Calculated properties

O3 adsorbed on amorphous SiO2 with 4.1 Si-CH3 per nm², coverage 0.69 per nm², reacted: split into CH3O (with CH3 from the surface, unbound) and O2 (on C and Si), 1 O-O bond opened by RPBE-D3//r2SCAN+rVV10 (remark: not checked against measurements; one small patch, and a learned potential made the glass; other products may be lower) → energy change on reactive adsorption of the gas-phase molecule (negative if exothermic) -4.51 eV
AlMeCl2 adsorbed on bare Si(100), with buckled dimers (p(2×2)), coverage 0.85 per nm², reacted: split into AlCl2 (on Si) and CH3 (on Si), 1 Al-C bond opened by HSE06-D3//r2SCAN+rVV10 (remark: the same calculation in r2SCAN+rVV10 missed its lab check; counts from the monomer, though the vapour can be largely dimers; other products may be lower) → energy change on reactive adsorption of the gas-phase molecule (negative if exothermic) -2.74 eV